Simulation summary

W(110) (clean surface), reaction Zr(NMe2)4 → C8H23N4Zr* + H* (by C-H scission; Zr(NMe2)4 = tetrakis(dimethylamido)zirconium) at a full inhibitor layer of butanethiol (bound by BuSH → C4H9* + S* + ½ H2; 2.7 per nm²), less one molecule per cell,, 1.48 nm² cell by r2SCAN+rVV10 (remark: other bonds change too) → Bader charge on the reacting W atom in the transition state 0.21 e, Bader charge on the reacting C atom in the transition state 0.14 e, Bader charge on the reacting H atom in the transition state -0.19 e